First-principles data

Crystal & Symmetry & Theory & Formation energy from the elements [eV per atom] \\
\hline
B$_4$Be$_4$H$_{21}$Li & P4/nmm, #129 & r2SCAN & -0.17 \\
As$_2$Mn$_5$Pt & I4/mmm, #139 & r2SCAN+rVV10 & -0.45 \\
BeLa$_2$O$_4$ & I$\bar{4}$2d, #122 & r2SCAN & -3.34 \\
Na4AlNH4 & P3m1 & r2SCAN+rVV10 & -0.54 \\
Hf$_3$MoN$_6$ & P$\bar{6}$2m, #189 & r2SCAN & -1.20 \\
ZnInTe & P-3m1 & r2SCAN+rVV10 & -0.03 \\
Br$_2$CsMn$_2$Sb & P222, #16 & r2SCAN & -1.03 \\
Ge$_6$Ni & P$\bar{3}$m1, #164 & r2SCAN & -0.04 \\
AuCAs & P2/m & r2SCAN+rVV10 & 0.03 \\
GaN$_5$NaScZr$_2$ & P3m1, #156 & r2SCANh & -1.50 \\
Sc6MnNi & P21/m & r2SCAN & -0.11 \\
Bi$_2$ZnZr & P4/nmm, #129 & r2SCAN+rVV10 & -0.10 \\
MgO$_6$Os$_2$ & P4$_2$/mnm, #136 & r2SCAN & -1.58 \\
BiMnRhSe$_4$ & Pnma, #62 & r2SCAN+rVV10 & -0.60 \\
Ge$_2$P$_4$Si & Pbam, #55 & r2SCAN+rVV10 & -0.06 \\
Au$_2$InSi$_3$Sn$_2$ & P$\bar{3}$m1, #164 & r2SCAN & -0.02 \\
Be$_3$FePd$_2$ & P4/mmm, #123 & LDA & -0.45 \\
CoNiO$_4$Y & P2$_1$/m, #11 & r2SCAN+U & -2.14 \\
InO$_4$Zn$_2$ & P$\bar{1}$, #2 & r2SCAN+rVV10 & -1.58 \\
CrSnSeO4 & P1 & r2SCAN+U+rVV10 & -1.75 \\
InRu$_2$Sb$_5$ & P2$_1$, #4 & r2SCAN+rVV10 & -0.22 \\
Mo2CoNiPt3 & Cm & r2SCAN & -0.17 \\
Au$_4$Cu$_2$La & P2$_1$/c, #14 & r2SCAN & -0.46 \\
IrO(NO3)2 & C2/c & r2SCAN+rVV10 & -0.38 \\